HSE06 predicts that palladium zinc fluoride (PdZnF4) (I-4, No. 82) has a calculated E_g (direct) of 3.964 eV.
HSE06 gives ordered In0.5Al0.5P0.75As0.25 (P3m1, No. 156) (same cell size and shape as Ga2Al2P3As) a calculated E_g (direct) of 2.191 eV.